{"compound": "gas-phase formation of Al(CH₃)₂Br and CH₄ from Al(CH₃)₃ and HBr by protonolysis", "method": "ωB97X-D3(BJ)", "r_Al–Br (new bond in product 1) [Å]": 2.27, "Mayer bond order of the new Al-Br bond in the first product": 1.12, "Al Hirshfeld charge (first product) [e]": 0.55, "length of the newly formed H–C bond in the second product [Å]": 1.10, "Mayer bond order of the new H-C bond in the second product": 1.00}
{"compound": "the transition state of the gas-phase ligand exchange TaH2Br3 + AlH3 → TaH3Br2 + AlH2Br", "system": "singlet path, step 1 of 2", "method": "ωB97X-D3(BJ)", "aluminum–bromine distance for the bond that the reaction forms [Å]": 2.85, "Mayer bond order for the aluminum–bromine bond established in the course of the reaction": 0.25}